Relaxed structures from a DFT study of a free-standing 1.13 nm thick (11-20) film of MoP (P-6m2); 7 atomic layers, with 5.6 F atoms/nm² adsorbed in an ordered layer on the top face

They can include metastable forms, forms that only their symmetry keeps from distorting, and reference structures, such as a clean host or a free molecule. Many lattices were held, and may come from another functional.

A film (1 F, 7 Mo and 7 P atoms), relaxed in PBEsol:
15
Lattice="3.1801 0 0 0 5.6048 0 0 0 24.7" pbc="T T F"
P 1.498 1.928 7.397
Mo 3.088 0.134 7.773
Mo 3.088 2.731 9.136
P 1.498 4.592 9.087
P 1.498 1.805 10.711
Mo 3.088 5.554 10.694
Mo 3.089 2.744 12.313
P 1.498 4.62 12.295
P 1.499 1.788 13.91
Mo 3.089 5.539 13.91
Mo 3.089 2.733 15.513
P 1.499 4.577 15.512
Mo 3.089 0.121 16.85
P 1.499 1.881 17.22
F 1.501 2.772 18.583

A film (1 F, 7 Mo and 7 P atoms), relaxed in PBEsol:
15
Lattice="3.1801 0 0 0 5.6048 0 0 0 24.7" pbc="T T F"
P 1.587 1.794 7.344
Mo 3.177 5.604 7.716
P 1.587 4.467 9.039
Mo 3.177 2.605 9.077
Mo 3.177 5.436 10.642
P 1.587 1.686 10.656
P 1.587 4.496 12.248
Mo 3.177 2.622 12.255
P 1.587 1.676 13.851
Mo 3.177 5.434 13.859
Mo 3.177 2.634 15.399
P 1.587 4.512 15.467
P 1.587 1.693 17.041
Mo 3.177 5.48 16.973
F 3.177 4.588 18.616

A film (1 F, 7 Mo and 7 P atoms), relaxed in r2SCAN:
15
Lattice="3.1801 0 0 0 5.6048 0 0 0 24.7" pbc="T T F"
P 1.587 1.788 7.29
Mo 3.177 5.583 7.633
Mo 3.177 2.606 9.035
P 1.587 4.478 8.987
P 1.587 1.694 10.633
Mo 3.177 5.438 10.609
P 1.587 4.509 12.244
Mo 3.177 2.626 12.252
P 1.587 1.686 13.868
Mo 3.177 5.437 13.882
Mo 3.177 2.633 15.437
P 1.587 4.518 15.508
Mo 3.177 5.476 17.028
P 1.587 1.697 17.111
F 3.177 4.559 18.664

A film (1 F, 7 Mo and 7 P atoms, net moment 2 μB), relaxed in r2SCAN:
15
Lattice="3.1801 0 0 0 5.6048 0 0 0 24.7" pbc="T T F"
P 1.587 1.81 7.257
Mo 3.177 0.001 7.628
Mo 3.177 2.623 9.022
P 1.587 4.463 9.008
P 1.587 1.686 10.629
Mo 3.177 5.422 10.619
Mo 3.177 2.626 12.249
P 1.587 4.505 12.252
P 1.587 1.684 13.866
Mo 3.177 5.432 13.889
Mo 3.177 2.63 15.439
P 1.587 4.515 15.512
Mo 3.177 5.473 17.031
P 1.587 1.696 17.111
F 3.177 4.556 18.668

A film (1 F, 7 Mo and 7 P atoms), relaxed in PBEsol:
15
Lattice="3.1801 0 0 0 5.6048 0 0 0 24.7" pbc="T T F"
P 1.552 1.942 7.405
Mo 3.142 0.151 7.8
Mo 3.142 2.744 9.149
P 1.552 4.604 9.115
P 1.552 1.815 10.719
Mo 3.142 5.565 10.725
Mo 3.142 2.759 12.314
P 1.552 4.632 12.33
P 1.552 1.817 13.912
Mo 3.142 5.568 13.946
Mo 3.142 2.744 15.488
P 1.552 4.608 15.506
Mo 3.142 0.034 17.031
P 1.552 1.921 17.184
F 1.552 4.948 18.301

A film (1 F, 7 Mo and 7 P atoms), relaxed in r2SCAN:
15
Lattice="3.1801 0 0 0 5.6048 0 0 0 24.7" pbc="T T F"
P 1.552 1.924 7.355
Mo 3.142 0.121 7.711
Mo 3.142 2.743 9.106
P 1.552 4.615 9.063
P 1.552 1.826 10.695
Mo 3.142 5.571 10.691
Mo 3.142 2.77 12.309
P 1.552 4.65 12.32
P 1.552 1.831 13.926
Mo 3.142 5.574 13.967
Mo 3.142 2.744 15.532
P 1.552 4.613 15.542
Mo 3.142 0.025 17.094
P 1.552 1.919 17.244
F 1.552 4.926 18.371

A film (1 F, 7 Mo and 7 P atoms, net moment 2.3 μB), relaxed in r2SCAN:
15
Lattice="3.1801 0 0 0 5.6048 0 0 0 24.7" pbc="T T F"
P 1.552 1.944 7.328
Mo 3.142 0.136 7.697
Mo 3.142 2.758 9.094
P 1.552 4.601 9.082
P 1.552 1.82 10.696
Mo 3.142 5.556 10.696
Mo 3.142 2.765 12.312
P 1.552 4.642 12.326
P 1.552 1.826 13.93
Mo 3.142 5.568 13.969
Mo 3.142 2.742 15.533
P 1.552 4.609 15.546
Mo 3.142 0.026 17.093
P 1.552 1.926 17.25
F 1.552 4.931 18.372
